Task: estimate the r²SCAN+rVV10 result for the reaction MoO2Cl2 → MoOCl2* + O* on bare Rh(111) (0.99 nm² cell) (remark: r2SCAN+rVV10's magnetism here may be an artefact).
Answer: lower bound on the imaginary frequency along the reaction coordinate at the transition state 31 cm⁻¹

Task: estimate the r²SCAN+rVV10 result for the reaction O-H* + SiMe2(C2H4CF3)(NMe2) → O-SiMe2(C2H4CF3)* + HNMe2 (SiMe2(C2H4CF3)(NMe2) = (dimethylamino)dimethyl(3,3,3-trifluoropropyl)silane) on amorphous HfO2 with 6.7 OH per nm² (1.19 nm² cell) (remark: one patch of a glass that a learned potential made).
Answer: lower bound on the imaginary frequency along the reaction coordinate at the transition state 74 cm⁻¹ and ZPE(TS) − ZPE(separated reactants) 0.14 eV

Q: What does r²SCAN+rVV10 give for the reaction C6H5S* + H2 → PhSH + H* at a full inhibitor layer of benzenethiol (bound by PhSH → C6H5S* + ½ H2; 2.0 per nm²) on bare Mo(110) (1.54 nm² cell) (remark: the saddle covers only an earlier part of the step; the saddle may be that of another motion)?
A: The lower bound on the imaginary frequency along the reaction coordinate at the transition state is 373 cm⁻¹ and the ZPE(TS) − ZPE(separated reactants) is 0.08 eV.

Q: What does r²SCAN+rVV10 give for the reaction O-H* + Hf(MeCp)2Me2 → O-Hf(MeCp)2Me* + CH4 (Hf(MeCp)2Me2 = dimethylbis(methylcyclopentadienyl)hafnium) on TiN(111) with a full monolayer of O at the next-layer N lattice sites and 1/3 ML H bonded to O (slab cell with a surface area of 1.62 nm²)?
A: The lower bound on the imaginary frequency along the reaction coordinate at the transition state is 1025 cm⁻¹ and the ZPE(TS) − ZPE(separated reactants) is -0.07 eV.

Q: What does r²SCAN+rVV10 give for the reaction Mo(CO)3(cht·H)* + H2 → Mo(CO)2(cht·H)(H2)* + CO on amorphous WO3 with 4.1 OH per nm² (a model of tungsten's native oxide), carrying the product of O-H* + Mo(cht)(CO)3 → O-Mo(CO)3(cht·H)* (slab cell with a surface area of 1.46 nm²) (remark: one patch of a glass that a learned potential made; the precursor's own reaction is doubtful)?
A: The lower bound on the imaginary frequency along the reaction coordinate at the transition state is 111 cm⁻¹.

Task: estimate the r²SCAN+rVV10 result for the reaction Ru(PhEt)(Et-chd) → Ru(PhEt)* + Et-chd (Ru(PhEt)(Et-chd) = (1-ethyl-1,4-cyclohexadiene)(ethylbenzene)ruthenium) on non-crystalline SiO2 with an areal fluorine density of 4.1 atoms nm⁻² (slab cell with a surface area of 1.45 nm²) (remark: a structure isn't fully relaxed; an unconfirmed saddle; one patch of a glass that a learned potential made; the slab has a lower form).
Answer: lower bound on the imaginary frequency along the reaction coordinate at the transition state 163 cm⁻¹ and ZPE(TS) − ZPE(separated reactants) -0.04 eV

Q: What does r²SCAN+rVV10 give for the reaction Si-H* + Mo(NtBu)2(NMe2)2 → Si-Mo(NtBu)2(NMe2)* + HNMe2 (Mo(NtBu)2(NMe2)2 = bis(tert-butylimido)bis(dimethylamido)molybdenum) on Si(100)-(2×1), with one H on each dimer atom (2.36 nm² cell)?
A: The lower bound on the imaginary frequency along the reaction coordinate at the transition state is 941 cm⁻¹ and the ZPE(TS) − ZPE(separated reactants) is 0.00 eV.